DFT results

| Compound | Symmetry | System | Theory | Remark | Result |
|---|---|---|---|---|---|
| cubic AlCoMn2 | F-43m, #216 | Cd_Mn (next to 4 Co and 4 Mn), on 1 of 16 sublattice sites | r²SCAN+rVV10 | - | computed gap between filled and empty levels 0.000 eV |
| MgSiO3 post-perovskite | Cmcm, #63 | Cr_Si, with 8.33% chromium | DFT-r2SCAN | - | computed gap between filled and empty levels 0.846 eV |
| pseudo-hollandite Cr5TlSe8 | - | - | DFT (LDA) | - | computed gap between filled and empty levels 0.000 eV |
| trigonal Co2RaF6 | P-31m, #162 | V_Co^×, 27-site supercell | DFT-r2SCAN | - | computed gap between filled and empty levels 0.037 eV |
| monoclinic Ga4In4SSe7 | Cm, #8 | Fe_Ga (site 1 of 4), on 1 of 8 sublattice sites | HSE06+D3(BJ) | - | computed gap between filled and empty levels 0.366 eV; net spin moment of the cell 5 μB; largest spin moment on one atom 3.745 μB |
| tetragonal SnSi9 | I-4, #82 | Sn_i^×, 30-site supercell | DFT-HSE06 | - | computed gap between filled and empty levels 0.000 eV |
| tetragonal HgS | P42/mnm, #136 | - | DFT-r2SCAN | - | computed gap between filled and empty levels 0.000 eV |
| orthorhombic SnSrS2 | Pmn21, #31 | V_Sn^×, 32-site supercell | N12 | - | computed gap between filled and empty levels 0.316 eV |
| orthorhombic Mo3WS4Te4 | Pmm2, #25 | V_Mo^× (next to 2 S and 4 Te), 24-site supercell | DFT (LDA) | - | computed gap between filled and empty levels 0.000 eV |
| γ-Li3PS4 | - | I_S (site 2 of 3), on 1 of 16 sublattice sites | evGW@r²SCAN | - | computed gap between filled and empty levels 2.599 eV |
| orthorhombic AlGa5Sb6 | Pmm2, #25 | In_Al, on 1 of 4 sublattice sites | DFT-PBEsol | - | computed gap between filled and empty levels 0.132 eV |
| orthorhombic Pb4S3Te | Amm2, #38 | I_Te, on 1 of 4 sublattice sites | DFT (LDA) | - | computed gap between filled and empty levels 0.000 eV |
| V2WMoTe8 | P3m1 | - | HSE12s | - | computed gap between filled and empty levels 0.000 eV; largest spin moment on one atom 1.413 μB |
| rhombohedral V2Sr3O8 | R-3m, #166 | Mg_V, on 1 of 4 sublattice sites | r²SCAN+rVV10 | doubtful: the cell's symmetry or starting geometry may have kept it from a lower structure | computed gap between filled and empty levels 0.000 eV |
| orthorhombic TiBrI2 | Amm2, #38 | Sn_Ti, on 1 of 8 sublattice sites | DFT (LDA) | - | computed gap between filled and empty levels 0.179 eV |
| orthorhombic MgB4 | Pnma, #62 | P_B (6-fold site), on 1 of 32 sublattice sites | DFT-HSE06 | - | computed gap between filled and empty levels 0.000 eV |
| TlCuBiCl6 | C2 | - | DFT-HSE06 | - | computed gap between filled and empty levels 2.156 eV; largest spin moment on one atom 0.657 μB |
| monoclinic In2GeSiO7 | Cm, #8 | Pb_In, on 1 of 6 sublattice sites | DD-r²SCANH | - | computed gap between filled and empty levels 2.240 eV; net spin moment of the cell 1 μB; largest spin moment on one atom 0.227 μB |
| Cs2Pd2CoS4 | Fmmm | neutral Cs vacancy, 36-atom cell | DFT-HSE06 | - | computed gap between filled and empty levels 1.358 eV; net spin moment of the cell 5 μB; largest spin moment on one atom 1.977 μB |
| benitoite-type BaSi4O9 | - | Ni_Si (6-fold site), on 1 of 8 sublattice sites | PBE0 | - | computed gap between filled and empty levels 3.895 eV |
| rhombohedral InCu2TlCl6 | R-3, #148 | Ti_In, on 1 of 4 sublattice sites | DFT-HSE06 | - | computed gap between filled and empty levels 2.447 eV; net spin moment of the cell 1 μB; largest spin moment on one atom 0.906 μB |
| orthorhombic SnHgAg2S2Te2 | Fmm2, #42 | Pb_Ag, on 1 of 8 sublattice sites | r²SCAN+rVV10 | - | computed gap between filled and empty levels 0.000 eV |
| monoclinic SrGeN2 | P21/c, #14 | Li_i^×, 32-site supercell | DD-r²SCANH | - | computed gap between filled and empty levels 1.964 eV; net spin moment of the cell 0.999 μB; largest spin moment on one atom 0.210 μB |
| ScCu4In3O8 | P2/m | P substituting for O (site 2 of 4), 1 in 16 | vdW-DF-cx | doubtful: the moment doesn't fit the electron count, so bands are partly filled on this k-mesh | computed gap between filled and empty levels 0.000 eV |
| cubic BaSi2 | - | Au_Si, on 1 of 16 sublattice sites | DFT-PBEsol | - | computed gap between filled and empty levels 0.000 eV |
| beta-PbO | Pbcm, #57 | Ir_Pb, on 1 of 16 sublattice sites | rVV10 | - | computed gap between filled and empty levels 0.103 eV |
| rhombohedral AuHfN | R-3m, #166 | - | DFT-PBEsol | - | computed gap between filled and empty levels 0.000 eV |
| stannite SnCdCu2S4 | I-42m, #121 | Pd_Sn, on 1 of 4 sublattice sites | TM | - | computed gap between filled and empty levels 0.000 eV |
| cubic Rh3ZrB | Pm-3m, #221 | Au_Rh, on 1 of 24 sublattice sites | DFT-HSE06 | - | computed gap between filled and empty levels 0.000 eV |
| monoclinic Al5GaAs3Sb3 | Pm, #6 | V_Sb^× (site 3 of 3), 24-site supercell | DFT-HSE06 | - | computed gap between filled and empty levels 0.000 eV |
| TiHf3Te8 | - | Bi_Te (next to 3 Hf) in a sheet, on 1 of 24 sublattice sites | DFT (LDA) | - | computed gap between filled and empty levels 0.000 eV |
| MgNiP2O7 | C2 | N substituting for O (site 1 of 4), 1 in 21 | DD-RSH-CAM | - | computed gap between filled and empty levels 4.753 eV; net spin moment of the cell 7 μB; largest spin moment on one atom 1.861 μB |